Compound, Space group, Case, Method, Remark, Result
B6 Ni3 Y2, "Cmmm, #65", "(010) surface, 12.9 Å thick film", MS-PBEl, -, calculated E_g 0.00 eV
Co2 Fe3 Ni4 Pt3, "Pm, #6", -, r2SCAN, -, DOS within ~0.4 eV of E_F 0.558 states/eV per atom; DOS spin polarization near E_F -43.40 %; maximum local spin moment 3.198 μB
gamma′-TiCo3, -, "Zn replacing Ti, 1 of 8 replaced", PBEsol, -, DOS within ~0.4 eV of E_F 1.238 states/eV per atom; DOS spin polarization near E_F -52.88 %; net spin magnetization integrated over the cell 23.16 μB; maximum local spin moment 1.189 μB
tetragonal triuranium silicide, -, "Ge replacing Si, 12.5% Ge-doped", TM, -, DOS within ~0.4 eV of E_F 2.149 states/eV per atom
AgZn4, I4/m, "(110) surface, 8.7 Å film", PBEsol, -, vacuum work function 4.24 eV
arsenic telluride, -, "Cl replacing Te (3-fold site) in a sheet, 16.7% Cl-doped", LDA, doubtful, net spin magnetization integrated over the cell 0.494 μB; maximum local spin moment 0.075 μB
Hf2 S6 V1, "R-3, #148", "sheet, 2 layers thick", r2SCAN+D3(BJ), -, DOS within ~0.2 eV of E_F 0.337 states/eV per atom; DOS spin polarization near E_F 98.27 %; maximum local spin moment 1.178 μB
alpha″-Fe8N, -, -, r2SCAN, -, calculated E_g 0.00 eV
high-temperature barium metasilicate, -, "(001) surface, 18.7 Å thick film", r2SCAN, -, surface energy 0.48 J/m2
Ca2Ir3Si, R-3m, -, HSE03+SOC, -, DOS within ~0.4 eV of E_F 0.542 states/eV per atom
MnPdTe4, C2/m, -, PBEsol, -, DOS within ~0.2 eV of E_F 0.569 states/eV per atom; DOS spin polarization near E_F -20.28 %; Hill shear modulus 24.15 GPa; polycrystalline Young's modulus (Hill) 62.65 GPa; maximum local spin moment 2.772 μB; Poisson's ratio (Voigt–Reuss–Hill average) 0.297
iridium, -, "(0001) film, thickness ≈ 13 Å", PBEsol, -, DOS within ~0.2 eV of E_F 1.214 states/eV per atom
TaIrZn2, F-43m, "Al substituting for Zn (next to 4 Ir and 4 Zn), 1 in 16", LDA, doubtful, net spin magnetization integrated over the cell 0.004 μB; maximum local spin moment 0.000 μB
Ag1 Al3 Cu4, "Pmma, #51", "neutral B in an interstitial position, 32-atom supercell", LDA, -, DOS within ~0.4 eV of E_F 0.219 states/eV per atom
Ir1 Pd3 Pt4, "I4/mmm, #139", -, PET-OMat-S (machine-learned potential), -, volume 15.3 Å³/atom
RbNbI4Cl2, P-1, -, HSE06, doubtful: it includes the strain energy of another functional's geometry, E_f -1.08 eV atom⁻¹